PBE run on TaPt2Cu (Pmmn), element: Ta finished: principal component of the electric field gradient at the tantalum nucleus = 5.41 10²¹ V/m², tantalum quadrupole asymmetry parameter = 0.09, nuclear quadrupole coupling constant of tantalum-181 = 414.95 MHz, highest nuclear quadrupole resonance (NQR) frequency of ¹⁸¹Ta = 88.84 MHz
r²SCAN+rVV10 run on TaPdPt₂ (Pmmn), element: Ta finished: principal component of the electric field gradient at the tantalum nucleus = 11.40 10²¹ V/m², tantalum quadrupole asymmetry parameter = 0.18, nuclear quadrupole coupling constant of tantalum-181 = 873.63 MHz, highest nuclear quadrupole resonance (NQR) frequency of ¹⁸¹Ta = 186.62 MHz
r²SCAN+rVV10 run on CoTaTe₂ (P2₁/c) finished: principal component of the electric field gradient at the tantalum nucleus = 23.62 10²¹ V/m², tantalum quadrupole asymmetry parameter = 0.60, highest nuclear quadrupole resonance (NQR) frequency of ¹⁸¹Ta = 373.3 MHz, nuclear quadrupole coupling constant of tantalum-181 = 1810.5 MHz
r²SCAN+rVV10 run on TaPt2 (Immm), element: Ta finished: principal component of the electric field gradient at the tantalum nucleus = 4.62 10²¹ V/m², tantalum quadrupole asymmetry parameter = 0.78, nuclear quadrupole coupling constant of tantalum-181 = 353.97 MHz, highest nuclear quadrupole resonance (NQR) frequency of ¹⁸¹Ta = 70.94 MHz